DFT results

We ran r2SCAN+rVV10 on Hf<sub>0.5</sub>Zr<sub>0.5</sub>O<sub>2</sub>, polar orthorhombic Pca21 structure, O sublattice 3.12% vacant with no charge compensation ((001) film, -2% biaxial strain, one Hf<sub>16</sub>Zr<sub>16</sub>O<sub>62</sub> SQS) and found that its ECN(Hf) is 6.7, its average bond length of Hf is 2.116 angstrom, its ECN(Zr) is 6.4, its average bond length of Zr is 2.124 angstrom, its ECN(O) is 3.4 and its average bond length of O is 2.118 angstrom. We ran r2SCAN+rVV10 on antipolar orthorhombic (Pbca) HfO2 with Se on 1.56% of the anion sites (Hf<sub>32</sub>O<sub>63</sub>Se supercell, zero stress) and found that its ECN(Hf) is 6.8, its average bond length of Hf is 2.139 angstrom, its ECN(O) is 3.4, its average bond length of O is 2.136 angstrom, its ECN(Se) is 3.5 and its average bond length of Se is 2.509 angstrom.